formula  symmetry  theory  result
Ca$_3$HgN  Pm$\bar{3}$m, no. 221  DFT (r2SCAN)  plasma energy in r2SCAN 3.68 eV; resistivity at 300 K of a square wire 8 nm wide in r2SCAN 32.0 μΩ cm; phonon-limited resistivity at 77 K by Ziman's formula 5.00 μΩ cm; rise of the phonon-limited resistivity with temperature at 300 K in r2SCAN 0.359 % per K; Drude lifetime of the electrons at 300 K in r2SCAN 13.7 fs; ratio of the highest to the lowest resistivity by direction in r2SCAN 1
Hf$_2$B$_2$H  P$\bar{6}$m2, no. 187  rev-vdW-DF2  density 11.57 g/cm³; energy above competing phases 234 meV/atom; states at Fermi level 0.38 per eV per atom